{"compound": "AuBi₂Sb", "space_group": "R-3m", "system": "(10-10) surface, thickness t = 11.2 Å", "method": "r²SCAN", "work function [eV]": 4.4}